r2SCAN+rVV10 run on MgMnTe2 (P-4m2) finished: single-axis rms displacement u_rms (Mg, 298 K) = 0.150 Å, single-axis rms displacement u_rms (Mn, 298 K) = 0.146 Å, single-axis rms displacement u_rms (Te, 298 K) = 0.138 Å
r2SCAN run on CaAu2AlSi (I-4m2), 197Au Mössbauer spectrum finished: Mössbauer quadrupole splitting of gold = 1.14 mm/s, principal EFG component Vzz at the Au site = 10.7 ×10²¹ V/m², asymmetry parameter of the electric field gradient at Au = 0.18
r2SCAN+U run on MgV6O15 (P1) finished: second-order elastic constant C45 = -0.2 GPa
r2SCAN run on Rb12Au6O (R-3), 197Au Mössbauer spectrum finished: Mössbauer quadrupole splitting of gold = -0.50 mm/s, principal EFG component Vzz at the Au site = -4.65 ×10²¹ V/m², asymmetry parameter of the electric field gradient at Au = 0.30
r2SCAN with HSE06 band edges run on Ba3Al2F12 (Pnnm), Ti substitutional on Al, under the most favorable growth conditions for the defect finished: E_f(q = 0, EF = E_VBM) = 0.09 eV
r2SCAN run on Zr4IrPt (P4/mcc) finished: principal EFG component Vzz at the Ir site = -23.3 ×10²¹ V/m², asymmetry parameter of the electric field gradient at Ir = 0.00
r2SCAN with HSE06 band edges run on Ba3AlF9 (Pnma), native Ba interstitial, under the most favorable growth conditions for the defect finished: energy of defect formation with the Fermi level at the gap centre = -0.13 eV
r2SCAN run on BaBi(CO3)2 (C2/c) finished: principal EFG component Vzz at the C site = 3.15 ×10²¹ V/m²
r2SCAN+rVV10 run on Cu3Au(111) on a Mo2N(001) (anti-anatase type) substrate finished: contact angle = 21 deg
r2SCAN run on La5Zn4In (P4/mmm) finished: Weiss temperature = 28 K
r2SCAN run on Ni3IrGa2 (P2/m) finished: principal EFG component Vzz at the Ir site = -6.87 ×10²¹ V/m², asymmetry parameter of the electric field gradient at Ir = 0.28, magnitude of the Ir quadrupole coupling constant = 136 MHz, highest NQR transition frequency for Ir = 68.7 MHz
r2SCAN run on CsPu3O9 (Cmmm) finished: shortest Pu–O bond length = 1.95 Å, shortest Cs–O bond length = 3.48 Å